Formula; Space group; System; Theory; Remark; Surface energy σ [J/m^2]
Sr7Sn23Sb2O32; P1; (010) surface; r2SCAN meta-GGA; may be polar; 0.36
Sc₄Mg₃O₉; C2/m; (311) face; DFT (PBEsol); -; 1.32